First-principles data

As₂Sc₃ [Pnma]
functional: r²SCAN
largest phonon frequency in the Brillouin zone: 285 cm⁻¹
⟨ωph⟩: 185 cm⁻¹
first-moment Debye temperature: 355 K
widest phononic band gap: 0 cm⁻¹
zero-point energy correction: 34.4 meV per atom
specific heat capacity at constant volume cV (T = 298 K): 0.408 J/g·K

AsAuCa₂ [Fm-3m]
functional: r²SCAN
largest phonon frequency in the Brillouin zone: 250 cm⁻¹
⟨ωph⟩: 118 cm⁻¹
first-moment Debye temperature: 226 K
widest phononic band gap: 18 cm⁻¹
zero-point energy correction: 22.0 meV per atom
specific heat capacity at constant volume cV (T = 298 K): 0.274 J/g·K

CrInMgO₄ [P4₁22]
functional: r2SCAN+U
largest phonon frequency in the Brillouin zone: 665 cm⁻¹
maximum longitudinal phonon frequency at the Gamma point: 663 cm⁻¹
⟨ωph⟩: 379 cm⁻¹
first-moment Debye temperature: 728 K
widest phononic band gap: 0 cm⁻¹
zero-point energy correction: 70.5 meV per atom

PtTe2S6 [C2/m]
functional: r2SCAN+rVV10
largest phonon frequency in the Brillouin zone: 352 cm⁻¹
⟨ωph⟩: 204 cm⁻¹
first-moment Debye temperature: 392 K
widest phononic band gap: 11 cm⁻¹
zero-point energy correction: 38.0 meV per atom
specific heat capacity at constant volume cV (T = 298 K): 0.318 J/g·K